Compound; Space group; System; Method; Remark; Hole mass (harmonic mean over directions) [m_e]
SnIBr2; C2/m; -; rev-vdW-DF2; -; 2.442
YGeTaO6; P312; ε_biax = -1% in the (0001) plane; mBJ; doubtful; 2.604